Simulation summary

| crystal | space group | case | theory | remark | result |
|---|---|---|---|---|---|
| HfZrSe$_{3}$Te | P$\bar{3}$m1 | substitutional bromine impurity at the selenium site (Br$_\text{Se}$) (site 1 of 3), 1 of 18 replaced | HISS | - | density of states N(E) averaged over approximately E$_{F}$ ± 0.4 eV 0.193 states/eV per atom |
| Nb$_{2}$RhAu$_{2}$ | Immm | - | rVV10 | doubtful: it includes the strain energy of another functional's geometry | ΔE$_{f}$ -0.2 eV/atom |
| Mg2SiO4 | Fd-3m | Re substituting for Mg, 1 in 8 | PBEsol | - | substitutional energy 7.0 eV |
| Fe$_{2}$CoPt | I$\bar{4}$m2 | - | BEEF-vdW | - | net spin moment 1.8 Bohr magnetons per atom |
| Ga4BAs3Sb2 | R3m | - | MACE-MPA-0 (machine-learned potential) | - | lowest zone-centre optic mode frequency (negative when imaginary) 36.46 1/cm |
| stibnite Sb2S3 | Pnma | Hf substituting for Sb (3-fold site), 1 in 16 | r2SCAN | doubtful: it includes the strain energy of another functional's geometry | substitutional energy -2.7 eV |
| NaFeSe2O8 | C2/m | F substituting for O (site 3 of 3), 1 in 24 | PBEsol | - | total magnetic moment per cell 14 Bohr magnetons; largest local spin magnetic moment μ$_{spin}$ 3.734 Bohr magnetons |
| rock-salt HfC | Fm-3m | Au substituting for Hf, 1 in 16 | HSE12s | - | density of states N(E) averaged over approximately E$_{F}$ ± 0.4 eV 0.132 states/eV per atom |